Simulation summary

| Crystal | Space group | Theory | Result | lab value |
|---|---|---|---|---|
| cubic tin monosulfide (SnS) | F4̄3m | LDA | enthalpy of formation -0.1 eV atom⁻¹ | SnS (Pnma): formation enthalpy = -0.518 eV/atom (298 K) |
| orthorhombic MgZn₃O₄ | Amm2 | PBEsol | cell volume per atom 12 Å³ per atom | - |